Computed values

At the HSE06 level, LiYbCd (P-6m2, hexagonal) (remark: 4f levels left out) shows a calculated band gap of 0.0 eV.
At the r2SCAN level, Sc3CoIn2 (P4/mmm) (at 10 GPa) shows a magnetic moment of 0.1 μB/atom.
According to HSE06, In2TiSe3 (P21/m) (on the lattice of In2ZrSe3) has a calculated band gap of 0.3 eV.
At the MS-PBEl level, Al2CoSn (P63/mmc, hexagonal) shows a density of states within about 0.2 eV of the Fermi level of 0.508 states/eV per atom.
According to r2SCAN, Nb2ZnAl3 (R-3m, rhombohedral) has a density of states within about 0.2 eV of the Fermi level of 0.273 states/eV per atom, a shear modulus (Hill average) of 115.8 GPa, a Young's modulus (Hill average) of 277.7 GPa, an elastic constant C11 of 303.2 GPa, an elastic constant C12 of 76.38 GPa and an elastic constant C13 of 74.57 GPa.
According to BLYP, TiPt2CoGe2 (P-6m2) (at 9 GPa) has a magnetic moment of 0.1 μB/atom.
According to PBEsol, ScGaV2O8 (P-1) has an electron effective mass of 2.38 m_e.
At the M06-SX level, epsilon-FeSi (P213) (-1.5% uniaxial strain along [110]) (remark: doubtful: the k-points may have missed a band edge, or a crossing of bands) shows a calculated band gap of 2.1 eV. As measured, unstrained FeSi (P213) has a band gap of 0.04 eV (approximate value, correlation-induced gap).
At the optB88-vdW level, Sc2CF2 (P-3m1, trigonal) (remark: doubtful) shows a hole mass (harmonic mean over directions) of 1.100 m_e.
According to r2SCAN+D3(BJ), GeTiSe3 (R-3, rhombohedral) (at 3 GPa) has a volume of 21 Å³/atom.
At the RPA@r2SCAN level, La2S2Te (I4/mmm, tetragonal) shows a formation energy of -2.0 eV/atom.
According to MGGAC, TaMnIr6 (P4/mmm) (spins parallel) has a largest spin moment on one atom of 3.696 μB.